DFT results

TiMoCN [P-3m1], neutral Ti-on-Mo antisite, 32-atom cell by OFR2 → density of states within about 0.4 eV of the Fermi level 0.486 states/eV per atom
Na2AgSbCl6 [R3], Mn substituting for Ag, 1 in 4 by PBEsol → calculated widest gap near the Fermi level 1.114 eV, calculated gap between filled and empty levels 0.000 eV
NiSeS [R-3m, No. 166], free-standing 2D crystal, 2 layers by LDA → work function 5.19 eV
Ga4Al4N7P [Cm, No. 8], neutral gallium vacancy defect (site 2 of 4), 32-atom cell by LDA (remark: doubtful: the moment doesn't fit the electron count, so bands are partly filled on this k-mesh) → net spin moment of the cell 1.863 μB, largest spin moment on one atom 0.358 μB
SrRuOsO6 [P312, No. 149] by PBEsol (remark: doubtful) → volume 13.6 Å³/atom
ZnHfN2 [I-42d], neutral N vacancy, 32-atom cell by r2SCAN → mean outward shift of the defect site's first shell of neighbours -0.087 Å, largest shift of a host atom 0.108 Å
chalcopyrite cadmium tin diarsenide, rhodium on the cadmium site, 1 in 8 by r2SCAN → lattice constant a 6.137 Å, lattice constant c 11.88 Å, mean distance from the doped site to its 4 nearest neighbours 2.377 Å, change in volume per atom -1.579 %
Fe5Pd7 [C2/m, No. 12] by r2SCAN → volume 14.0 Å³/atom
SrS2O6 [R3], sheet, 2 layers by N12-SX → ionization energy 9.14 eV
Sc6As5Se (010) surface [C2/m, No. 12], 11.5 Å film by HSE06 (remark: doubtful: it includes the strain energy of another functional's geometry) → surface energy 1.58 J/m2
V5Mn6Ge [Cmmm, No. 65] by PBEsol → longitudinal speed of sound in a polycrystal 7.256 km/s, transverse speed of sound in a polycrystal 3.935 km/s, elastic Debye temperature 579.9 K
Hf2Nb2WC5 [R3m, No. 160], germanium on the carbon site (next to 6 Hf), 1 in 20 by MS1 (remark: doubtful: it includes the strain energy of another functional's geometry) → substitution energy 3.84 eV
Ca3Au4Zn7 [P-1, No. 2], neutral zinc on the gold site (5-fold site), 28-atom cell, from the pure elements by r2SCAN → formation energy 0.99 eV
Zr4ZnO2 [P21/m, No. 11], neutral zinc vacancy defect, 28-atom cell, from the pure elements by HSE06 (remark: doubtful: it includes the strain energy of another functional's geometry) → formation energy 1.41 eV
Zr2Ni4ZnAl [P-3m1, No. 164] by PBEsol → volume 14.1 Å³/atom
Nb4RhPt3 [P4/mmm] by r2SCAN → lattice constant a 2.810 Å, lattice constant c 16.24 Å
RaGaAs (11-20) surface [P3m1, No. 156], 6.5 Å film by PBEsol → electron affinity 2.74 eV
YIn3 [C2/m, No. 12] by r2SCAN → density of states within about 0.4 eV of the Fermi level 0.394 states/eV per atom
ZrTeS4 [P2/m, No. 10] by r²SCAN+D3(BJ) → formation energy -0.94 eV/atom
HfPtSe3Te [C2/m, No. 12] by rev-vdW-DF2 → formation energy -0.72 eV/atom
Mn4FeAl5 (110) surface [P4/mmm, No. 123], 7.9 Å film by HSE06 → calculated band gap 0.00 eV
ScAgZrS4 [Imma, No. 74] by r2SCAN → lattice constant a 7.589 Å, lattice constant b 7.593 Å, lattice constant c 10.74 Å
MgTi5N6 [C2/m], (010) surface, 8.9 Å film by r2SCAN → density of states within about 0.2 eV of the Fermi level 0.391 states/eV per atom
MgTi4S8 [R-3m], P substituting for S (3-fold site), 1 in 32 by vdW-DF3-opt1 (remark: doubtful: it includes the strain energy of another functional's geometry) → substitution energy 1.98 eV
ScGaO3 [R-3, No. 148] by PBEsol → density 5.016 g/cm³, mean distance to the nearest neighbour 2.001 Å, lattice constant a 5.234 Å, lattice constant c 13.62 Å, mean distance from Ga to its 6 nearest neighbours 1.996 Å
BeZn3S4 [I-42m, No. 121] by r2SCAN → volume 18.1 Å³/atom
LaHBr2 [P63/mmc, No. 194], free-standing 2D crystal, 3 layers by EV93 → calculated smallest direct gap 3.993 eV
Ba2RuN2 [I4/mmm, No. 139], neutral ruthenium vacancy defect, 25-atom cell, from the pure elements by vdW-DF-cx (remark: doubtful: it includes the strain energy of another functional's geometry) → formation energy 1.79 eV
Ta3WMo2 (110) surface [P4/mmm, No. 123], 9.0 Å film by vdW-DF (remark: doubtful: it includes the strain energy of another functional's geometry) → surface energy 2.69 J/m2
Ta3AlC2 [P63/mmc], Si substituting for C, 1 in 16 by r²SCAN+SOC → density of states within about 0.4 eV of the Fermi level 0.200 states/eV per atom
Pb5SSe2Te2 (010) surface [C2/m, No. 12], 4.4 Å film by r2SCAN → electron affinity 3.22 eV
BaLa2FeS5 [I4/mcm, No. 140], neutral lanthanum vacancy defect, 36-atom cell by PBEsol (remark: doubtful: it relaxed to a cell whose proportions differ from the given one's by over 8%) → net spin moment of the cell 19 μB, largest spin moment on one atom 3.255 μB